DFT results

1. BaSrCoWO₆ (space group F-43m), neutral Sr-on-Ba antisite defect (Sr(Ba)), pure-element reservoirs, 40-atom supercell: DFT-PBEsol (remark: not the ground state) formation energy -0.03 eV